| Crystal | Space group | Functional | Result |
|---|---|---|---|
| Ta2CuAu | Pmm2 | DFT-r2SCAN | first-neighbor distance r(Cu–Au) 2.73 Å; first-neighbor distance r(Ta–Cu) 2.74 Å; first-neighbor distance r(Ta–Au) 2.76 Å |
| Cs3YBi2S6 | C2/m | r2SCAN+rVV10 | first-neighbor distance r(Y–S) 2.77 Å; first-neighbor distance r(Bi–S) 2.85 Å; first-neighbor distance r(Cs–S) 3.44 Å |
| Zr2TiNiPd3As4 | Pm | DFT-r2SCAN | first-neighbor distance r(Ni–As) 2.36 Å; first-neighbor distance r(Pd–As) 2.46 Å; first-neighbor distance r(Ti–As) 2.64 Å; first-neighbor distance r(Zr–As) 2.65 Å |
| SrZn2GaGe | I4mm | DFT-r2SCAN | first-neighbor distance r(Ga–Ge) 2.54 Å; first-neighbor distance r(Zn–Ga) 2.57 Å; first-neighbor distance r(Sr–Ge) 3.28 Å |